{"formula": "AcRhH6", "sg": "R-3m", "xc": "DFT-HSE06", "calculated band gap [eV]": 3.19}
{"formula": "Zr-umbite (K2ZrSi3O9·H2O)", "xc": "DFT-HSE06", "calculated smallest direct gap [eV]": 6.86, "calculated fundamental gap including spin–orbit effects [eV]": 6.81}
{"formula": "Au3SnBi3", "sg": "R-3", "xc": "r²SCAN+rVV10", "average Bader charge of Au [e]": -0.69, "average Bader charge of Sn [e]": 0.67, "average Bader charge of Bi [e]": 0.47}
{"formula": "La2HfPt3Ge4", "sg": "P-4m2", "xc": "DFT-r2SCAN", "theoretical density [g/cm^3]": 10.9, "bulk modulus −V(∂P/∂V) [GPa]": 122}